Computed values

Within HSE06 hybrid DFT, the Mg(Si)-V(C) complex in 4H-SiC (P63mc) (4H polytype, charge -1, spin 1/2, on the hexagonal site of C and the quasi-cubic site of Si, about Cs symmetry, nucleus: Si with 4 C at 1.88 to 1.89 Å, 6.26 Å from the atom with the most spin, mean of 2 alike) (remark: the isotropic part lacks core polarization) is found to have a smallest-magnitude principal value of the ²⁹Si hyperfine tensor of -14.5 MHz, an intermediate-magnitude principal value of the ²⁹Si hyperfine tensor of -14.9 MHz and a largest-magnitude principal component of A(²⁹Si) of -18.2 MHz.
N(O) in sinoite (Si2N2O) (charge 0, spin 1/2, about Cs symmetry, nucleus: Si with 1 O at 1.62 Å and 3 N at 1.72 Å, 4.17 Å from the atom with the most spin, mean of 2 alike) was studied in HSE06 hybrid DFT (remark: the isotropic part lacks core polarization), where its smallest-magnitude principal value of the ²⁹Si hyperfine tensor equals -3.76 MHz, its intermediate-magnitude principal value of the ²⁹Si hyperfine tensor equals -3.95 MHz and its largest-magnitude principal component of A(²⁹Si) equals -5.79 MHz.